We ran r2SCAN-L on a neutral Nᵢ center in VB [Pnma] (32-atom cell, V-rich) (remark: doubtful: it includes the strain energy of another functional's geometry) and found that its defect formation energy is 2.2 eV. We ran DFT (r2SCAN) on the (110) surface of RbNbS3 [Cmc21] (12.2 Å film) and found that its ionization potential is 4.8 eV. When a neutral V_Te center (site 3 of 3) in Ti₂Mo₂S₅Te₃ [P3m1] (36-atom cell) is calculated with rVV10, the density of states within about 0.4 eV of the Fermi level is 0.646 states/eV per atom. We ran r2SCAN+SOC on Zr₂Nb₂BiSb [Cmcm] and found that its energy of formation is -0.4 eV per atom. When a V₂Ru₃Ge₂(112̄0) slab [R3m] (10.4 Å film) is calculated with r2SCAN+SOC, the density of states within about 0.2 eV of the Fermi level is 0.481 states/eV per atom. We ran SevenNet-l3i5 (machine-learned potential) on As₄Se₃O₄ [Amm2] (remark: doubtful: it relaxed to a cell whose proportions differ from the given one's by over 8%) and found that its volume is 17 Å³ per atom. When IrGaO₄ [I4₁md] is calculated with hybrid DFT (HSE06), the energy of formation is -1.1 eV per atom. We ran DFT-LDA on HfTi₂CrC₄ [C2/m] (remark: doubtful: it includes the strain energy of another functional's geometry) and found that its energy of formation is -0.6 eV per atom. We ran DFT (r2SCAN) on a SrNi₂Ga₂(100) slab [I4/mmm] (12.4 Å film) and found that its work function is 3.7 eV. When P substituting for B in Mg2Ir5B2Ge [P4/mbm] (1 in 8) is calculated with DFT (r2SCAN) (remark: doubtful), the substitution energy is 1.1 eV. When an YAlO₃(010) slab [Pmc2₁] (11.3 Å film) is calculated with hybrid DFT (HSE06), the electron affinity is 1.9 eV. We ran HSE06+D3 on an atomically thin sheet of In₄S₂Se₃Te [Pm] (1 layer) and found that its theoretical band gap is 0.9 eV. When 6H-BaRuO₃ [P6₃/mmc] is calculated with optB86b-vdW (remark: doubtful: it includes the strain energy of another functional's geometry), the energy of formation is -2.1 eV per atom. We ran DFT (r2SCAN) on a neutral V_Ni center in LaNiSiN [P4/nmm] (32-atom cell, from the pure elements) and found that its defect formation energy is 2.1 eV. We ran hybrid DFT (HSE06) on a neutral V_N center (site 2 of 3) in In₂NAs [P1] (24-atom cell, from the pure elements) and found that its defect formation energy is 1.1 eV. When TlSe-type InGaTe2 [I4/mcm] is calculated with DFT (PBEsol), the volume is 28 Å³ per atom.